Calculated properties

The $\mathrm{N_{O}}$-$\mathrm{V_{O}}$ associate in beta-gallium(III) oxide in C2/m, No. 12 (on the O site with 4 Ga neighbours at a mean 2.01 Å and the O site with 3 Ga neighbours at a mean 1.87 Å, net spin 0 μB at charge +3 and 1 μB at charge +2) was studied in hybrid DFT (HSE06) (remark: a lower electronic state was found; the pair isn't bound at some charges; the host also self-traps holes; such barriers missed their lab check, and real ones can be far lower), where its classical capture barrier from the configuration-coordinate curves (hole capture at charge +2) equals 0.41 eV.
The $\mathrm{Al_{Si}}$-$\mathrm{Ge_{Si}}$ associate in low quartz (silica) (net spin 2 μB at charge +1 and 1 μB at charge 0, in a metastable form at charge +1) was studied in DFT (r2SCAN) (remark: the pair isn't bound at some charges; one charge would lose its carrier to a band; depends on the cell's size; such barriers missed their lab check, and real ones can be far lower), where its classical capture barrier from the configuration-coordinate curves (hole capture at charge 0) equals 0.23 eV.
Within DD-r²SCAN, $\mathrm{Y_{Ge}}$ in alpha-quartz germania in P3$_{1}$21, No. 152 (net spin 1 μB at charge 0 and 0 μB at charge -1) (remark: the same atoms are lower as another defect; one vibration describes it poorly; from an extrapolated curve; such barriers missed their lab check, and real ones can be far lower) is found to have a classical capture barrier from the configuration-coordinate curves (hole capture at charge -1) of 0.87 eV.
The $\mathrm{Ba_{Hf}}$-$\mathrm{F_{O}}$ associate in monoclinic hafnia in P2$_{1}$/c, No. 14 (on the O site with 3 Hf neighbours at a mean 2.08 Å, net spin 0 μB at charge +1 and 1 μB at charge 0) was studied in DFT (r2SCAN) (remark: one charge is never the lowest (negative U); the carrier changes its orbital on the way; from an extrapolated curve; such barriers missed their lab check, and real ones can be far lower), where its classical capture barrier from the configuration-coordinate curves (electron capture at charge +1) equals 0.01 eV and its Marcus capture barrier (electron capture at charge +1) equals 0.00 eV.
Within hybrid DFT (HSE06), $\mathrm{O_{i}}$ in monoclinic zirconium dioxide (net spin 0 μB at charge 0 and 1 μB at charge -1) (remark: a lower electronic state was found; one charge is never the lowest (negative U); one vibration describes it poorly; the host also self-traps holes; such barriers missed their lab check, and real ones can be far lower) is found to have a classical capture barrier from the configuration-coordinate curves (hole capture at charge -1) of 0.00 eV.
$\mathrm{O_{i}}$ in HZO in Pc, No. 7 (net spin 1 μB at charge +1 and 0 μB at charge 0) was studied in HISS (remark: one charge is never the lowest (negative U); the host also self-traps holes; such barriers missed their lab check, and real ones can be far lower), where its classical capture barrier from the configuration-coordinate curves (hole capture at charge 0) equals 0.00 eV and its Marcus capture barrier (hole capture at charge 0) equals 0.00 eV.
The $\mathrm{Mg_{Si}}$-$\mathrm{V_{Si}}$ associate in 4H-silicon carbide in P6$_{3}$mc, No. 186 (on the quasi-cubic site of Si and the quasi-cubic site of Si, net spin 0 μB at charge 0 and 1 μB at charge -1, in a metastable form at charge 0) was studied in DD-r²SCAN (remark: the same atoms are lower as another defect; may be a broken-symmetry spin state; from an extrapolated curve; such barriers missed their lab check, and real ones can be far lower), where its classical capture barrier from the configuration-coordinate curves (hole capture at charge -1) equals 0.24 eV.
Within DD-r²SCAN, the $\mathrm{Pt_{Si}}$-$\mathrm{Li_{i}}$ associate in silicon (net spin 0 μB at charge +1 and 1 μB at charge 0) (remark: the spin is unsure; from an extrapolated curve; such barriers missed their lab check, and real ones can be far lower) is found to have a classical capture barrier from the configuration-coordinate curves (electron capture at charge +1) of 1.11 eV.
Within DD-r²SCAN, $\mathrm{C_{O}}$ in magnesium oxide (net spin 1 μB at charge +3 and 2 μB at charge +2, in a metastable form at charge +2) (remark: it has rearranged away from the named sites; one charge is never the lowest (negative U); from an extrapolated curve; such barriers missed their lab check, and real ones can be far lower) is found to have a classical capture barrier from the configuration-coordinate curves (electron capture at charge +3) of 0.70 eV.
$\mathrm{N_{O}}$ in α-aluminum oxide (net spin 1 μB at charge +4 and 0 μB at charge +3) was studied in DD-r²SCAN (remark: it has rearranged away from the named sites; the same atoms are lower as another defect; an unsure charge correction; such barriers missed their lab check, and real ones can be far lower), where its classical capture barrier from the configuration-coordinate curves (hole capture at charge +3) equals 0.06 eV and its Marcus capture barrier (hole capture at charge +3) equals 0.06 eV.
$\mathrm{Ni_{Ga}}$ in gallium antimonide (net spin 2 μB at charge -1 and 1 μB at charge -2) was studied in DFT (r2SCAN) (remark: one charge would lose its carrier to a band; from an extrapolated curve; such barriers missed their lab check, and real ones can be far lower), where its classical capture barrier from the configuration-coordinate curves (electron capture at charge -1) equals 0.14 eV and its classical capture barrier from the configuration-coordinate curves (hole capture at charge -2) equals 0.67 eV.
Tc on In's site in bixbyite In2O3 in Ia-3 (on the In site with 6 O neighbours at a mean 2.19 Å, net spin 2 μB at charge +2 and 3 μB at charge +1, in a metastable form at charge +1) was studied in HISS (remark: such barriers missed their lab check, and real ones can be far lower), where its classical capture barrier from the configuration-coordinate curves (electron capture at charge +2) equals 0.02 eV and its Marcus capture barrier (electron capture at charge +2) equals 0.04 eV.